First-principles data

Task: estimate the PBEsol result for LaYScGaC in Pmm2 (superlattice period 2 + 2).
Answer: average distance d_avg from La to the 2 nearest atoms 2.554 Å